DFT results

Formula	System	Theory	Remark	Result
amorphous Ga-Zn oxide (Ga:Zn = 5:1)	hydroxyl's H at interstitial H (charge +1)	DFT-r2SCAN	such values missed their lab check, which had only other elements; a learned potential made the glass; some sites include a lasting rearrangement of the glass	absolute ²H quadrupole coupling constant C_Q, averaged over 8 sites 0.237 MHz; smallest ²H NMR quadrupolar coupling magnitude C_Q in a set of 8 sites 0.111 MHz; max abs(C_Q) for ²H over 8 sites 0.294 MHz; standard deviation (1σ) of the magnitude of the ²H quadrupolar coupling constant C_Q over 8 sites 0.063 MHz
amorphous phase of In-Ga-Zn-O with 2:3:1 cation stoichiometry	H on metal at interstitial H (charge -1)	HSE06 on r²SCAN geometries	such values missed their lab check, which had only other elements; a learned potential made the glass; some sites include a lasting rearrangement of the glass; most sites probably have a lower form	absolute ²H quadrupole coupling constant C_Q, averaged over 8 sites 0.070 MHz; smallest ²H NMR quadrupolar coupling magnitude C_Q in a set of 8 sites 0.033 MHz; max abs(C_Q) for ²H over 8 sites 0.097 MHz; standard deviation (1σ) of the magnitude of the ²H quadrupolar coupling constant C_Q over 8 sites 0.021 MHz
non-crystalline In-Zn oxide of metal composition In:Zn = 1:2	H on metal at an O vacancy holding one H (charge -1; with two electrons trapped on metals)	LAK on r²SCAN geometries	such values missed their lab check, which had only other elements; a learned potential made the glass; most sites may ionize in a larger cell; most sites are probably less stable than at charge +1	absolute ²H quadrupole coupling constant C_Q, averaged over 4 sites 0.050 MHz; smallest ²H NMR quadrupolar coupling magnitude C_Q in a set of 4 sites 0.038 MHz; max abs(C_Q) for ²H over 4 sites 0.062 MHz; standard deviation (1σ) of the magnitude of the ²H quadrupolar coupling constant C_Q over 4 sites 0.012 MHz
reduced-density amorphous InGaZnO4 (ρ = 5.24 g cm⁻³)	H on metal at interstitial H (charge -1)	DFT-r2SCAN	such values missed their lab check, which had only other elements; a learned potential made the glass; some sites aren't minima in HSE06; some sites include a lasting rearrangement of the glass; most sites probably have a lower form	absolute ²H quadrupole coupling constant C_Q, averaged over 32 sites 0.059 MHz; smallest ²H NMR quadrupolar coupling magnitude C_Q in a set of 32 sites 0.028 MHz; max abs(C_Q) for ²H over 32 sites 0.087 MHz; standard deviation (1σ) of the magnitude of the ²H quadrupolar coupling constant C_Q over 32 sites 0.015 MHz; size of the quadrupole coupling C_Q of ²H (mean over the 6 sites where it's bonded to 1 Ga) 0.072 MHz; size of the quadrupole coupling C_Q of ²H (mean over the 5 sites where it's bonded to 1 In) 0.052 MHz
amorphous phase of In-Ga-Zn-O with 3:1:1 cation stoichiometry	H on metal at interstitial H (charge -1)	LAK on r²SCAN geometries	such values missed their lab check, which had only other elements; a learned potential made the glass; most sites include a lasting rearrangement of the glass; most sites probably have a lower form	size of the quadrupole coupling C_Q of ²H (mean over the 4 sites where it's bonded to 1 In and 1 Zn) 0.051 MHz
amorphous phase of In-Ga-Zn-O with 4:2:3 cation stoichiometry	hydroxyl's H at interstitial H (charge +1)	DFT-r2SCAN	such values missed their lab check, which had only other elements; a learned potential made the glass; some sites aren't minima in HSE06; some sites include a lasting rearrangement of the glass	absolute ²H quadrupole coupling constant C_Q, averaged over 23 sites 0.228 MHz; smallest ²H NMR quadrupolar coupling magnitude C_Q in a set of 23 sites 0.135 MHz; max abs(C_Q) for ²H over 23 sites 0.300 MHz; standard deviation (1σ) of the magnitude of the ²H quadrupolar coupling constant C_Q over 23 sites 0.049 MHz; unsigned quadrupolar coupling C_Q of the ²H nucleus, average of the 6 sites where its oxygen atom has bonds to 2 In and 1 Zn 0.207 MHz; size of the quadrupole coupling C_Q of ²H (mean over the 3 sites where its O is bonded to 3 In) 0.253 MHz
amorphous phase of In-Ga-Zn-O with 2:2:1 cation stoichiometry	hydroxyl's H at interstitial H (charge -1; with two electrons trapped on metals)	LAK on r²SCAN geometries	such values missed their lab check, which had only other elements; a learned potential made the glass; some sites may ionize in a larger cell; some sites aren't minima in HSE06; some sites include a lasting rearrangement of the glass; most sites are probably less stable than at charge +1	absolute ²H quadrupole coupling constant C_Q, averaged over 32 sites 0.235 MHz; smallest ²H NMR quadrupolar coupling magnitude C_Q in a set of 32 sites 0.110 MHz; max abs(C_Q) for ²H over 32 sites 0.311 MHz; standard deviation (1σ) of the magnitude of the ²H quadrupolar coupling constant C_Q over 32 sites 0.044 MHz; size of the quadrupole coupling C_Q of ²H (mean over the 4 sites where its O is bonded to 2 In) 0.244 MHz; unsigned quadrupolar coupling C_Q of the ²H nucleus, average of the 4 sites where its oxygen atom has bonds to 2 In and 1 Ga 0.248 MHz
amorphous In-Ga oxide (In:Ga = 3:1)	hydroxyl's H at interstitial H (charge -1; with two electrons trapped on metals)	DFT-r2SCAN	such values missed their lab check, which had only other elements; a learned potential made the glass; most sites may ionize in a larger cell; some sites aren't minima in HSE06; some sites include a lasting rearrangement of the glass; most sites are probably less stable than at charge +1	absolute ²H quadrupole coupling constant C_Q, averaged over 15 sites 0.242 MHz; smallest ²H NMR quadrupolar coupling magnitude C_Q in a set of 15 sites 0.098 MHz; max abs(C_Q) for ²H over 15 sites 0.300 MHz; standard deviation (1σ) of the magnitude of the ²H quadrupolar coupling constant C_Q over 15 sites 0.056 MHz; size of the quadrupole coupling C_Q of ²H (mean over the 6 sites where its O is bonded to 2 In) 0.265 MHz; size of the quadrupole coupling C_Q of ²H (mean over the 5 sites where its O is bonded to 3 In) 0.196 MHz
amorphous phase of In-Ga-Zn-O with 1:3:2 cation stoichiometry	hydroxyl's H at an O vacancy holding two H (charge +2)	LAK on r²SCAN geometries	such values missed their lab check, which had only other elements; a learned potential made the glass; some sites include a lasting rearrangement of the glass	absolute ²H quadrupole coupling constant C_Q, averaged over 6 sites 0.249 MHz; smallest ²H NMR quadrupolar coupling magnitude C_Q in a set of 6 sites 0.200 MHz; max abs(C_Q) for ²H over 6 sites 0.285 MHz; standard deviation (1σ) of the magnitude of the ²H quadrupolar coupling constant C_Q over 6 sites 0.036 MHz
amorphous In-Ga-Zn oxide (In:Ga:Zn = 1:1:2)	H on metal at an O vacancy holding one H (charge +1)	HSE06 on r²SCAN geometries	such values missed their lab check, which had only other elements; a learned potential made the glass; some sites include a lasting rearrangement of the glass	absolute ²H quadrupole coupling constant C_Q, averaged over 17 sites 0.055 MHz; smallest ²H NMR quadrupolar coupling magnitude C_Q in a set of 17 sites 0.034 MHz; max abs(C_Q) for ²H over 17 sites 0.085 MHz; standard deviation (1σ) of the magnitude of the ²H quadrupolar coupling constant C_Q over 17 sites 0.015 MHz
non-crystalline In-Zn oxide of metal composition In:Zn = 1:5	hydroxyl's H at interstitial H (charge +1)	HSE06 on r²SCAN geometries	such values missed their lab check, which had only other elements; a learned potential made the glass; most sites include a lasting rearrangement of the glass	absolute ²H quadrupole coupling constant C_Q, averaged over 8 sites 0.260 MHz; smallest ²H NMR quadrupolar coupling magnitude C_Q in a set of 8 sites 0.142 MHz; max abs(C_Q) for ²H over 8 sites 0.304 MHz; standard deviation (1σ) of the magnitude of the ²H quadrupolar coupling constant C_Q over 8 sites 0.055 MHz
non-crystalline Ga-Zn oxide of metal composition Ga:Zn = 1:5	H on metal at interstitial H (charge -1)	DFT-r2SCAN	such values missed their lab check, which had only other elements; a learned potential made the glass; some sites include a lasting rearrangement of the glass; most sites probably have a lower form	absolute ²H quadrupole coupling constant C_Q, averaged over 8 sites 0.062 MHz; smallest ²H NMR quadrupolar coupling magnitude C_Q in a set of 8 sites 0.038 MHz; max abs(C_Q) for ²H over 8 sites 0.074 MHz; standard deviation (1σ) of the magnitude of the ²H quadrupolar coupling constant C_Q over 8 sites 0.013 MHz; size of the quadrupole coupling C_Q of ²H (mean over the 3 sites where it's bonded to 2 Zn) 0.064 MHz; size of the quadrupole coupling C_Q of ²H (mean over the 3 sites where it's bonded to 3 Zn) 0.056 MHz